Task: estimate the HISS result for tetragonal ZnGa6SnN8 (space group No. 111).
Answer: calculated band gap 2.89 eV

Task: estimate the r²SCAN result for orthorhombic SrMgZn2F8 (space group No. 65) ((001) in-plane biaxial strain of +1.6%).
Answer: calculated band gap 5.55 eV

Q: What does HSE give for cubic Lu3InS (space group No. 221) (same cell size and shape as Sc3InS)?
A: The calculated band gap is 0.00 eV.

Q: What does r²SCAN give for monoclinic TiNb2CN2 (space group No. 8)?
A: The calculated band gap is 0.00 eV.

Q: What does GGA-PBEsol give for hexagonal Ti4InAlC2 (space group No. 187)?
A: The calculated band gap is 0.00 eV.

Task: estimate the GW (G₀W₀@HSE06) result for K6OTe2 (space group Fm-3m).
Answer: calculated band gap 2.78 eV

Task: estimate the HSE result for hexagonal Ca3ZnAl3Ga2 (space group No. 189).
Answer: calculated band gap 0.00 eV

Q: What does optB86b-vdW give for Hg2Be3S5 (space group R3m)?
A: The calculated band gap is 0.85 eV.